DFT results

* HfZrN (No. 65), (1,1) superlattice: LDA (remark: doubtful: it includes the strain energy of another functional's geometry) ΔHf -1.54 eV per atom
* GaSe (gallium monoselenide), two-dimensional crystal: r²SCAN (remark: doubtful: it includes the strain energy of another functional's geometry) ΔHf -0.68 eV per atom
* ordered Pb2CSn0.5Ge0.5 (No. 156), (1,1) superlattice: PBE ΔHf 0.90 eV per atom
* In2Te3 (indium sesquitelluride), two-dimensional crystal, bilayer, parallel stacking, Te above subsurface Te: LDA DOS within ~0.2 eV of EF 0.386 states/eV per atom
* ordered PdSi0.5Ge0.5 (No. 26), (1,1) superlattice: PBEsol ΔHf -0.55 eV per atom
* ordered Zr2CSe0.5S0.5 (No. 164), (2,2) superlattice: r²SCAN (remark: doubtful: differences from other cells or methods may come from unequal k-meshes, smearings or other settings) DOS within ~0.4 eV of EF 0.223 states/eV per atom
* ordered Zn0.5Cd0.5Te (No. 156), (1,1) superlattice: LDA directionally averaged hole effective mass (harmonic mean) 0.121 m_e
* HfSTe, sheet, two layers, parallel, S over Te: LDA DOS within ~0.2 eV of EF 0.366 states/eV per atom